{"compound": "free-standing ZrO₂ slab (parent phase: polar orthorhombic Pca21, orientation: (110), cation layers: 8)", "system": "P ∥ c, 1 × (O → NH) per face, 37 Å² cell", "method": "r2SCAN+rVV10", "remark": "not checked against measurements", "average bond length of surface NH bridging 3 metal atoms [Å]": 2.27, "average Bader charge on surface NH groups coordinated to 3 metal atoms [e]": -1.20, "mean surface M–(μ_2-O) bond distance [Å]": 2.02, "mean Bader charge of 2-coordinate oxygen at the surface [e]": -1.27, "mean surface M–(μ_3-O) bond distance [Å]": 2.10, "mean Bader charge of 3-coordinate oxygen at the surface [e]": -1.33}
{"compound": "free-standing Hf₀.₅Zr₀.₅O₂ slab (parent phase: polar orthorhombic Pca21, orientation: (110), cation layers: 8)", "system": "1:1 replacement of O with NH on both faces, 3 per face per 37 Å² cell, Hf and Zr occupying alternate planes, polar along c", "method": "r2SCAN+rVV10", "remark": "not checked against measurements", "average bond length of surface NH bridging 3 metal atoms [Å]": 2.24, "average Bader charge on surface NH groups coordinated to 3 metal atoms [e]": -1.27, "average M–NH₂ bond length for surface NH₂ coordinated to 1 cation [Å]": 2.09, "net Bader charge averaged over surface NH₂ units each bonded to 1 metal ion [e]": -0.64, "mean surface M–(μ_3-O) bond distance [Å]": 2.10, "mean Bader charge of 3-coordinate oxygen at the surface [e]": -1.31}
{"compound": "a free-standing (110) film of 8 cation layers cut from monoclinic (P21/c) HfO2", "system": "with 1 × (O replaced by NH) on each face per 38 Å² cell", "method": "r2SCAN+rVV10", "remark": "not checked against measurements", "average bond length of surface NH bridging 3 metal atoms [Å]": 2.21, "average Bader charge on surface NH groups coordinated to 3 metal atoms [e]": -1.20, "mean surface M–(μ_2-O) bond distance [Å]": 1.98, "mean Bader charge of 2-coordinate oxygen at the surface [e]": -1.25, "mean surface M–(μ_3-O) bond distance [Å]": 2.09, "mean Bader charge of 3-coordinate oxygen at the surface [e]": -1.31}